First-principles data

## GeTaSe4 (space group #12)
r²SCAN+rVV10 results
volume per atom: 23.4 A^3/atom

## ThCr2Si2-type BaCu2S2, (103) slab, outermost layer Cu, subsurface S
r2SCAN results
outward displacement of the outermost Cu atoms relative to the slab centre: -0.47 Å